isolated slab with 6 metal-atom layers built from bulk ferroelectric Pca21 HfO2 in the (001) orientation, polar direction c, strained -3% along both in-plane directions, compensating ions added per 25 Å² cell: 1 OH⁻ on the positive side, 1 H⁺ on the negative side
functional: r2SCAN+rVV10
remark: not checked against measurements
mean bond length of O bound to 2 cations (at the polarization's negative face): 1.99 Å
mean Bader charge of O bound to 2 cations (at the polarization's negative face): -1.25 e
mean bond length of O bound to 3 cations (at the polarization's negative face): 2.13 Å
mean Bader charge of O bound to 3 cations (at the polarization's negative face): -1.34 e
mean bond length of OH bound to 2 cations (at the polarization's negative face): 2.15 Å
mean Bader charge of OH bound to 2 cations (at the polarization's negative face): -0.67 e

a free-standing (001) film of 6 cation layers cut from non-polar orthorhombic (Pbcn) Hf0.5Zr0.5O2, indexed on a 5.0 × 5.7 × 5.2 Å cell, Hf and Zr in alternate planes, bare
functional: r2SCAN+rVV10
remark: not checked against measurements
mean bond length of O bound to 2 cations (at the surface): 1.97 Å
mean Bader charge of O bound to 2 cations (at the surface): -1.26 e
mean bond length of O bound to 3 cations (at the surface): 2.15 Å
mean Bader charge of O bound to 3 cations (at the surface): -1.37 e

freestanding (100)-oriented monoclinic ZrO2 (P21/c) thin film with a thickness of 5 cation layers, clean surface
functional: r2SCAN+rVV10
remark: not checked against measurements
mean bond length of O bound to 2 cations (at the face with the lower vacuum level): 2.05 Å
mean Bader charge of O bound to 2 cations (at the face with the lower vacuum level): -1.27 e
mean bond length of O bound to 3 cations (at the face with the lower vacuum level): 2.09 Å
mean Bader charge of O bound to 3 cations (at the face with the lower vacuum level): -1.31 e